Computed values

Calculations on a Cl atom (in Cl3Zr; bonded to Zr) of the adsorbed product of the step O-H* + ZrCl4 → O-ZrCl3* + HCl on hydroxylated hexagonal La2O3(0001) (10.0 OH/nm²) (adsorbed at an areal density of 0.83/nm²) with HSE06 ΔSCF on r²SCAN+rVV10 geometries (remark: its lab check passed, but had no case like this; one of several forms of this termination; the surface is metastable, as it has a lower form; the product may have lower forms; a little less sure, as it converged slowly) yield a Cl 2p3/2 binding energy (referenced to the vacuum level of the adsorbate-free surface, calibrated to one measured line) of 201.93 eV.
With binary-encounter-Bethe (BEB) theory on Hartree-Fock orbitals with an ωB97M-V threshold, we obtain for gaseous ScCl2(OtBu) (name: (tert-butoxo)dichloroscandium) (remark: not checked against measurements) a total cross section for ionization by electron impact at 12 eV of 0.180 Å², a total cross section for ionization by electron impact at 15 eV of 2.05 Å², a total cross section for ionization by electron impact at 20 eV of 6.80 Å², a total cross section for ionization by electron impact at 30 eV of 13.6 Å², a total cross section for ionization by electron impact at 50 eV of 19.3 Å² and a total cross section for ionization by electron impact at 70 eV of 20.7 Å².
Calculations on the reaction NH3(g) → N(surface) + 3/2 H2(g) on initially unpassivated NiAl(110) with nitrogen adsorbed to an areal density of 4.3 atoms/nm² (surface unit cell of 0.92 nm²) with rev-vdW-DF2//r²SCAN+rVV10 (remark: r2SCAN+rVV10 missed its lab check; a rebuilt layer, which a real surface needn't reach) yield a mean ΔE_rxn from zero up to this coverage of 0.51 eV.
Calculations on a Zn atom (neighbours O at 1.94, 1.95 and 1.97 Å; H at 1.66 Å; nearest metal Zn at 2.77 Å; 1.66 Å from the defect) at an O vacancy holding two H (charge 0; as two H on metals; the missing O was bonded to 2 In and 2 Zn; nearest metals In at 2.1 Å, Zn at 2.3 Å, In at 2.4 Å, Zn at 2.6 Å and Zn at 3.7 Å) in amorphous InGaZnO_x (In/Ga/Zn molar ratio 5/1/3) with LAK ΔSCF on r²SCAN geometries (remark: not checked against measurements; a learned potential made the glass) yield a Zn 2p core-level binding energy shift relative to the Zn average in the defect-free film of 0.23 eV.